First-principles data

crystal & symmetry & case & theory & total gallium spin population [electrons] & total nitrogen spin population [electrons] \\
\hline
wurtzite gallium(III) nitride & P6$_3$mc & $\mathrm{V_{Ga}}$–$\mathrm{V_{N}}$, defect charge -1, electron spin 1/2, point symmetry ~C1 & PBEsol on HSE06 geometries & 0.01 & 0.99 \\